Within HSE06, the N$_{\mathrm{i}}$ defect in bixbyite indium(III) oxide (charge 0, spin 1/2, about C1 symmetry, nucleus: In with 6 O at 2.12 to 2.34 Å and 1 N at 2.13 Å, 2.13 Å from the atom with the most spin) (remark: the isotropic part lacks core polarization) is found to have a smallest-magnitude principal value of the ¹¹⁵In hyperfine tensor of -82.8 MHz, a ¹¹⁵In A-tensor principal component (middle in magnitude) of -85.4 MHz and a ¹¹⁵In HFC tensor principal value of greatest magnitude of -88.9 MHz.